substitutional Co on the W site next to Se vacancy in freestanding 2H-WSe2 monolayer by rev-vdW-DF2 (remark: a lower bound, as the guest's own compounds aren't counted; not checked against measurements) → uncharged-defect formation energy (W-rich, μ_Co from bulk hcp Co) 3.46 eV, uncharged-defect formation energy (Se-rich, μ_Co from bulk hcp Co) 2.72 eV
O substituting for S in an isolated 2H-MoS2 monolayer biaxially compressed by 2% by DFT-HSE06 (remark: a lower bound, as the guest's own compounds aren't counted; not checked against measurements) → E^f(q = 0) at the Mo-rich limit, O chemical potential set by gaseous O2 -2.73 eV, E^f(q = 0) at the S-rich limit, O chemical potential set by gaseous O2 -1.29 eV